| crystal | space group | system | functional | result |
|---|---|---|---|---|
| AlTiN2 | #141 | rhenium interstitial (Re(i)), chemically ordered alloy | r2SCAN | q_Bader(Re) -0.43 e; Re magnetic moment 0 μB; trace of the relaxation volume tensor 28.5 Å^3; shortest rhenium-nitrogen distance 1.91 Å; shortest rhenium-aluminum distance 2.17 Å; shortest rhenium-titanium distance 2.34 Å |
| Ni2Si (dinickel silicide) | #62 | vacancy-assisted rhenium migration, substitutional on the Ni site, paired with a Ni vacancy, b < a < c setting | r2SCAN | QB(Re, TS) from Bader charge analysis -0.73 e; magnetic moment of Re at the transition state 0 μB; transition-state relaxation volume 2.4 Å^3; d_min(Re-Si) at the TS 2.31 Å; d_min(Re-Ni) at the TS 2.54 Å |
| MoP (molybdenum monophosphide) | #187 | interstitial rhenium (Re(i)) diffusion | r2SCAN | Bader charge of Re in the lowest-energy configuration -0.34 e; magnetic moment of the rhenium atom in the minimum-energy configuration 0 μB; relaxation volume in the lowest-energy state 24.9 Å^3; minimum Re-P distance in the ground state 2.18 Å; minimum Re-Mo distance in the ground state 2.47 Å |
| Mo3Si (trimolybdenum silicide) | #223 | added Re atom, Si-site kick-out, with the displaced Si kept in the cell | r2SCAN | q_Bader(Re) -0.86 e; Re magnetic moment 0 μB; trace of the relaxation volume tensor 25.3 Å^3; shortest rhenium-silicon distance 2.37 Å; shortest rhenium-molybdenum distance 2.64 Å |